DFT results

Q: What does GGA-PBEsol give for HfZr4N5 (I4/mmm)?
A: The volume per atom is 11.7 A^3/atom.

Task: estimate the GGA-PBEsol result for V5NiSi2 (P-4m2, tetragonal).
Answer: volume per atom 12.2 A^3/atom

Task: estimate the r²SCAN result for ordered NiGe0.5Si0.5 (P4/nmm, tetragonal) (+3% biaxial strain in the (001) plane).
Answer: volume per atom 12.6 A^3/atom

Q: What does r²SCAN give for Ca2CdO2I2 (C2/m, monoclinic)?
A: The volume per atom is 24.1 A^3/atom.